Calculated properties

HSE06 run on Fe2Co (I4/mmm, No. 139), (110) face, 9.9-Å-thick slab (remark: doubtful: the cells may be in different spin or electronic states, so their differences needn't come from the stated change) finished: magnetic moment per atom = 2.64 Bohr magnetons per atom
optB88-vdW run on MoGaO4 (I41md) finished: magnetic moment per atom = 0.14 Bohr magnetons per atom